compound & space group & system & functional & remark & formation enthalpy [eV] \\
\hline
Sc2HfZn6 & P6/mmm & neutral Zn vacancy, 27-atom cell, from the pure elements & AM05 & doubtful: it includes the strain energy of another functional's geometry & 2.08 \\
LaRu$_2$Sb$_2$ & P4/nmm & neutral Ru-site vacancy (5-fold site), relative to the pure elements, supercell of 30 atoms & DFT (PBEsol) & - & 0.08 \\